Computed values

Compound, Space group, System, Functional, Result
orthorhombic FePtNi2, Pmm2, under biaxial strain of -1.5% in the (001) plane, GGA-PBE, "density of electronic states g(E) within roughly 0.2 eV on either side of the Fermi level 0.846 states/eV per atom; DOS spin polarization near E_F -57.18 %; maximum site-projected spin moment 3.037 μ_B; energy difference ΔE with respect to the unstrained lattice 5.065 meV/atom; average in-plane normal stress (+ tensile, − compressive) -4.341 GPa"
ScTaPtZn, P4mm, -, r2SCAN meta-GGA, density of electronic states g(E) within roughly 0.2 eV on either side of the Fermi level 0.638 states/eV per atom; mean Fermi velocity ⟨v_F⟩ 4.055 10⁵ m/s